{"compound": "Ba2WO3F4", "space_group": "Cc", "method": "G0W0 from r²SCAN", "least direct gap by G0W0 from r2SCAN [eV]": 6.27, "excess of the least direct gap over the band gap by G0W0 from r2SCAN [eV]": 0.00}
{"compound": "HfB", "space_group": "Cmcm", "method": "linear response in PBEsol", "electron-phonon coupling λ": 0.36}